crystal  symmetry  functional  remark  energy of mixing ΔE_mix (reference states: MgLaAg and MgYAg, both in space group P-62m) [meV/atom]
Mg3La2YAg3  Amm2, No. 38  r2SCAN  doubtful  8.174